Computed values

At the ωB97X-D3(BJ) level, gaseous Pt(CO)3(py)⁺ (doublet, cation of: tricarbonyl(pyridine)platinum) shows a shortest Pt-C distance (center to ligand) of 1.954 Å, a longest Pt-C distance (center to ligand) of 2.005 Å, a Pt-N distance of 2.170 Å, a smallest C-Pt-C angle of 95 degrees, a largest C-Pt-C angle of 156 degrees and a smallest C-Pt-N angle of 89 degrees.